chalcopyrite CuBSe2 by r2SCAN -> lowest zone-centre optic mode frequency (negative when imaginary) 77.63 cm-1, orientation-averaged phonon thermal conductivity at room temperature 7.561 W/m·K, lattice thermal conductivity perpendicular to the c axis at room temperature 7.138 W/m·K, κL along the c axis at room temperature 8.409 W/m·K, direction-averaged lattice contribution to the thermal conductivity at room temperature with every element isotopically pure 7.813 W/m·K
cubic calcium ferrate(IV) by rVV10+U -> lowest zone-centre optic mode frequency (negative when imaginary) 68.78 cm-1
copper metasilicate (CuSiO3) [#51], -0.5% isotropic strain within the (001) plane by HSE06+D3(BJ) (remark: not the ground state) -> lowest zone-centre optic mode frequency (negative when imaginary) 49.03 cm-1
W2Ta [#63] by EAM (force field) -> lowest zone-centre optic mode frequency (negative when imaginary) 91.37 cm-1
TiRhCuGa [F-43m], +2.4% biaxial strain in the (111) plane by PET-OMat-S (machine-learned potential) -> lowest zone-centre optic mode frequency (negative when imaginary) 79.94 cm-1
TaRuNiCu [#47], -2.4% isotropic strain within the (001) plane by r2SCAN -> lowest zone-centre optic mode frequency (negative when imaginary) 137.6 cm-1
WPt3 [#221] by AM05 -> lowest zone-centre optic mode frequency (negative when imaginary) 105.8 cm-1
CsScSe2 [R-3m] by PBEsol -> lowest zone-centre optic mode frequency (negative when imaginary) 62.19 cm-1, average high-frequency dielectric constant 6.963, orientation-averaged phonon thermal conductivity at room temperature 2.603 W/m·K, lattice thermal conductivity perpendicular to the c axis at room temperature 2.874 W/m·K, κL along the c axis at room temperature 2.062 W/m·K, direction-averaged lattice contribution to the thermal conductivity at room temperature with every element isotopically pure 2.621 W/m·K
Co2FeAl [#225] by SevenNet-l3i5 (machine-learned potential) -> lowest zone-centre optic mode frequency (negative when imaginary) 187.6 cm-1
Rh2Co3Ni [#12], uniaxial [001] strain of +2% by SevenNet-l3i5 (machine-learned potential) -> lowest zone-centre optic mode frequency (negative when imaginary) 87.53 cm-1
CdZnSSe [P3m1], -1.6% biaxial strain in the (0001) plane by PET-MAD-S 1.6 (machine-learned potential) -> lowest zone-centre optic mode frequency (negative when imaginary) 25.75 cm-1
Co4FeNi3 [#229] by PBEsol -> lowest zone-centre optic mode frequency (negative when imaginary) -156.4 cm-1